{"compound": "MoHfS4", "system": "2D sheet, in the unit cell of TiMoS4", "method": "PBE", "work function [eV]": 6.18}
{"compound": "Pt2SSe2Te", "space_group": "P3m1, trigonal", "method": "rev-vdW-DF2", "energy of formation [eV/atom]": 0.01}
{"compound": "γ-dipotassium carbonate", "method": "HSE06@PBE", "calculated smallest direct gap [eV]": 5.837}
{"compound": "AlMn4ScO7", "space_group": "P63/mmc, hexagonal", "method": "PBE+U", "net moment [μB/atom]": 0.00}
{"compound": "SnPbO2", "space_group": "Pma2, orthorhombic", "system": "+2% biaxial strain parallel to (001)", "method": "rev-vdW-DF2", "hole mass (harmonic mean over directions) [m_e]": 1.264, "energy relative to the unstrained cell [meV/atom]": 3.628, "mean in-plane stress, positive in tension [GPa]": 1.714}
{"compound": "Sc3Hf", "space_group": "P-6m2, hexagonal", "method": "PET-OMAD-S (machine-learned potential)", "lowest optical phonon at the zone centre (negative if imaginary) [cm⁻¹]": 72.46}
{"compound": "SnSSe", "system": "2D sheet, ε_biax = +3% in plane", "method": "RPBE+D3+SOC", "calculated band gap [eV]": 1.11}
{"compound": "Nb2TaN3", "space_group": "P-6m2, hexagonal", "system": "+1.5% biaxial strain parallel to (0001)", "method": "r2SCAN", "density of states within about 0.2 eV of the Fermi level [states/eV per atom]": 0.070, "energy relative to the unstrained cell [meV/atom]": 11.64, "mean in-plane stress, positive in tension [GPa]": 11.19}
{"compound": "Ga2In2P3As", "space_group": "Pmm2, orthorhombic", "system": "uniaxial strain ∥ [100]: -2%", "method": "HSE06@PBE", "calculated smallest direct gap [eV]": 1.271}
{"compound": "Zn4S3Te", "space_group": "P3m1, trigonal", "method": "PBEsol", "volume [Å³/atom]": 21.3}
{"compound": "Nb2W2Si3Ge", "space_group": "Pmm2, orthorhombic", "method": "MS2", "energy of formation [eV/atom]": -0.09}
{"compound": "nitratine (sodium nitrate)", "system": "+0.75% biaxial strain parallel to (0001)", "method": "PBEsol", "calculated band gap [eV]": 3.02}
{"compound": "Hf2MgO5", "space_group": "Cmcm, orthorhombic", "system": "-0.5% biaxial strain parallel to (010)", "method": "PBEsol", "lattice constant a [Å]": 3.916, "lattice constant b [Å]": 10.30, "lattice constant c [Å]": 10.31, "density [g/cm³]": 7.373, "mean distance to the nearest neighbour [Å]": 2.007, "shortest distance from Hf to its first shell of neighbours [Å]": 1.967}
{"compound": "In2ZnSe2Te2", "space_group": "C2, monoclinic", "method": "PBEsol", "hole mass (harmonic mean over directions) [m_e]": 0.151}
{"compound": "Hg5S3Se2", "space_group": "R3m", "method": "PBEsol", "energy of formation [eV/atom]": -0.18}
{"compound": "HfZrTiN3", "space_group": "C2/c", "method": "r2SCAN", "density of states within about 0.4 eV of the Fermi level [states/eV per atom]": 0.376, "energy relative to the Imm2 order [meV/atom]": -0.318}